- Ag₄Cl₅Cu in R3m, +2.4% (0001) biaxial strain: r²SCAN computed direct gap E_g,dir 0.540 eV
- As₂CaCePd₂ in Pmma, -2.4% [001] uniaxial strain: PBEsol longest Pd–X distance (X = first-shell neighbor) 2.482 Å, mean transverse strain ε_trans 1.035 %
- MgO₂Zn in Cm, -1.6% (001) biaxial strain: PBEsol CBM effective mass 0.26 m_e
- Co₇Zr in P-6m2: EAM (force field) cell volume per atom 12 Å^3/atom
- SrNiSO6 in P312, +1% biaxial strain in the (0001) plane, other dimensions held: LAK computed direct gap E_g,dir 1.766 eV
- GeRh₈ in I4/mmm, +3% (110) biaxial strain: r²SCAN strain component in the direction normal to (110) -3.998 %
- C4N5Se3 in P-1, at 4.5 GPa: HSE06+D3(BJ) DOS within ~0.4 eV of E_F 0.120 states/eV per atom
- paramontroseite VO2 in Pnma, -0.8% biaxial strain in the (010) plane: PBEsol magnetic moment per atom 0.3 μB per atom